{"formula": "In7PAs6", "sg": "R3m", "xc": "PBEsol", "incompressibility [GPa]": 57}
{"formula": "NbRu5", "sg": "#65", "xc": "SevenNet-l3i5 (machine-learned potential)", "incompressibility [GPa]": 278}
{"formula": "RbAlSi", "sg": "P-6m2", "xc": "PBEsol", "incompressibility [GPa]": 33}
{"formula": "chalcopyrite CdSiAs2", "sg": "I-42d", "xc": "PET-OMAD-S (machine-learned potential)", "incompressibility [GPa]": 65}
{"formula": "CaNiSi2", "sg": "#160", "xc": "PBEsol", "incompressibility [GPa]": 89}
{"formula": "ordered SrSe0.25Te0.5S0.25", "sg": "#65", "xc": "HISS+SOC", "incompressibility [GPa]": 41}
{"formula": "Fe4Co2Al3Si3", "sg": "#44", "xc": "MACE-MPA-0 (machine-learned potential)", "incompressibility [GPa]": 254}
{"formula": "ZrW2Mo5", "sg": "#139", "xc": "HSE06", "incompressibility [GPa]": 262}
{"formula": "Rb3TaO8", "sg": "#121", "xc": "PBEsol", "incompressibility [GPa]": 32}
{"formula": "CoPdSn2", "sg": "#164", "xc": "PET-OMat-S (machine-learned potential)", "incompressibility [GPa]": 109}
{"formula": "ordered Ta0.25Nb0.75NiGa", "sg": "#215", "xc": "PBEsol", "incompressibility [GPa]": 176}
{"formula": "NbPt4", "sg": "#87", "xc": "PBEsol", "incompressibility [GPa]": 280}
{"formula": "La4Pd3PtBi4", "sg": "#215", "xc": "PBEsol", "incompressibility [GPa]": 82}
{"formula": "ordered Ga0.2Al0.8As0.4Sb0.6", "sg": "#119", "xc": "PBEsol", "incompressibility [GPa]": 59}
{"formula": "ZrNb2C", "sg": "Cmmm", "xc": "PET-OMat-S (machine-learned potential)", "remark": "doubtful: the cell is unstable against strain in DFT", "incompressibility [GPa]": 166}
{"formula": "LuInSe2", "sg": "Amm2", "xc": "r2SCAN", "incompressibility [GPa]": 53}
{"formula": "YTiNO2", "sg": "#24", "xc": "PBEsol", "incompressibility [GPa]": 202}
{"formula": "SrThCl6", "sg": "#148", "xc": "PBEsol", "incompressibility [GPa]": 8}
{"formula": "In3Ga2Al2As7", "sg": "#160", "xc": "PBEsol", "incompressibility [GPa]": 63}
{"formula": "BaMgPdCd", "sg": "R3m", "xc": "PBEsol", "incompressibility [GPa]": 38}
{"formula": "Y6ZnAg", "sg": "#139", "xc": "PBEsol", "incompressibility [GPa]": 50}
{"formula": "CaFeCoP2", "sg": "#119", "xc": "PBEsol", "incompressibility [GPa]": 119}
{"formula": "HfZrMoIr", "sg": "F-43m", "xc": "PET-OMat-S (machine-learned potential)", "incompressibility [GPa]": 184}
{"formula": "Sc3LiIn3Si2", "sg": "P-62m", "xc": "PBEsol", "incompressibility [GPa]": 77}
{"formula": "CaLaCu2As2", "sg": "#164", "xc": "PBEsol", "incompressibility [GPa]": 81}
{"formula": "SrNb2O6", "sg": "#12", "xc": "PBEsol", "incompressibility [GPa]": 95}
{"formula": "ordered YInSe1.5S1.5", "sg": "#8", "xc": "PET-OMat-S+D3(BJ) (machine-learned potential)", "incompressibility [GPa]": 37}
{"formula": "W5TaN6", "sg": "#156", "xc": "PBEsol", "incompressibility [GPa]": 307}
{"formula": "BaAuZn2Sn", "sg": "#107", "xc": "PET-MAD-S 1.6 (machine-learned potential)", "incompressibility [GPa]": 57}
{"formula": "Ag2SeI4", "sg": "#87", "xc": "MACE-MPA-0 (machine-learned potential)", "incompressibility [GPa]": 5}
{"formula": "ordered Sr0.5Ca0.5I0.25Br1.75", "sg": "#8", "xc": "rVV10", "incompressibility [GPa]": 16}
{"formula": "MgSc2Se2Te2", "sg": "P1", "xc": "PBEsol", "incompressibility [GPa]": 20}